InGaZnO₄ quenched into the amorphous state at 270 K ps⁻¹, O atom (bonded to 3 In and 1 Zn; 3.03 Å from the defect) at interstitial H (charge -1; as H on metal; nearest metals Zn at 1.7 Å, In at 1.8 Å, Ga at 2.5 Å, Zn at 3.3 Å and Zn at 3.3 Å)
functional: r²SCAN
remark: not checked against measurements; a learned potential made the glass; usually not the lowest form at this charge; without the cell's charged background, about 0.2 eV higher per unit of positive charge; with the core hole its sign may differ
initial-state O 1s binding-energy shift (relative to its element's mean in the defect-free film): 0.00 eV
initial-state O 1s binding-energy shift (relative to the same atom without the defect): -0.01 eV